First-principles data

crystal & symmetry & case & functional & density of states N(E) averaged over approximately EF ± 0.2 eV [states/eV per atom] \\
\hline
hexagonal N3 V1 W2 & P-6 & on the lattice of Ta2VN3 & optB88-vdW & 0.764 \\